Simulation summary

When InZn2AgS4 (No. 121) is calculated with GGA-PBEsol, the elastic constant C13 is 62.13 GPa, the elastic constant C33 is 93.53 GPa, the elastic constant C44 is 33.75 GPa, the Poisson's ratio from the Hill-averaged bulk and shear moduli is 0.348, the polycrystalline longitudinal sound velocity is 4.696 km s⁻¹ and the transverse acoustic velocity vT in polycrystalline form is 2.265 km s⁻¹.